| Formula | Space group | System | Theory | Remark | Result |
|---|---|---|---|---|---|
| reaction Ta(CH3O)N* → TaN* + CH3O* on N-terminated ε-TaN(10-11) | - | - | rev-vdW-DF2 | this method missed its lab check | activation barrier from the adsorbed reactant 1.30 eV |
| NaCl-type Al0.67Sc0.33N with calcium substituting for 4.17% of the cations and oxygen for 4.17% of the anions | - | zero stress, one Al30Sc16Ca2N46O2 special quasirandom structure (SQS) | r2SCAN+rVV10 | - | effective coordination number of Al 5.7; mean bond length of Al 2.071 Å; effective coordination number of Sc 5.9; mean bond length of Sc 2.170 Å; effective coordination number of Ca 5.9; mean bond length of Ca 2.244 Å |
| alpha-quartz silicon(IV) oxide | P3221 | boron–vacancy defect pair (B_Si–V_O), charge 0, C1 symmetry, local vibrational mode: the 4th highest of 4, in a phonon gap | r²SCAN | may lie within the host's longitudinal optical band | share of the mode's kinetic energy (on a nearby Si, the higher in share of 2 such) 0.28; share of the mode's kinetic energy (on an O 1.37 Å from the defect's B) 0.22; share of the mode's kinetic energy (on the defect's B) 0.17; share of the mode's kinetic energy (on a nearby Si, the lower in share of 2 such) 0.14; share of the mode's kinetic energy (on an O 1.36 Å from the defect's B) 0.09 |
| reaction SnF3(NH2)(g) → SnF3(g) + NH2(g) | - | - | ωB97M-V//ωB97X-D3(BJ) | not checked against measurements | bond dissociation energy at 0 K 3.10 eV |
| Σ11 (113)[1-10] symmetric tilt grain boundary in rock-salt HfN | - | - | RPBE | not checked against measurements | work of separation 2.28 J/m² |
| amorphous phase of InGaZnO4 (3 K/ps quench) | - | O atom (bonded to 2 In and 2 Zn; 3.08 Å from the defect) at an O vacancy holding one H (charge -1; as H on metal; the missing O was bonded to 2 Ga and 2 Zn; nearest metals Zn at 1.3 Å, Zn at 1.6 Å, Ga at 2.3 Å, In at 2.8 Å and Ga at 3.2 Å) | LAK on r2SCAN geometries | such values missed their lab check; a learned potential made the glass; it may ionize in a larger cell; metals trap two of the electrons, and in HSE06 such forms are almost never as stable as charge +1; the sign means little, as η is near 1 | quadrupole coupling C_Q of ¹⁷O -2.47 MHz |
| bare W(110) | - | reaction [CH3O3S]* + HfCl4 → Cl* + [CH3O3S]HfCl3* at a full inhibitor layer of methanesulfonic acid (bound by MeSO3H → CH3SO3* + ½ H2; 6.1 per nm²), 1.48 nm² cell, gas at 10 Pa | transition-state theory on rev-vdW-DF2//r2SCAN+rVV10 | not checked against measurements; a product has no bond to the surface, and might desorb; with estimated vibrations | log10 of the net rate per site in s⁻¹, ignoring competing reactions (150 °C) -23.5; log10 of the net rate per site in s⁻¹, ignoring competing reactions (250 °C) -19.3; log10 of the net rate per site in s⁻¹, ignoring competing reactions (350 °C) -16.4 |
| [Co(CH4N2S)(H2O)5]2+ cation in aqueous media | - | octahedral, quartet, ligand bound by 1 S; ligand, in any protonation state: thiourea | B3LYP-D4/C-PCM with no outer waters | - | bond length from Co to the ligand's S 2.430 Å; shortest bond length from Co to water 2.133 Å; longest bond length from Co to water 2.158 Å |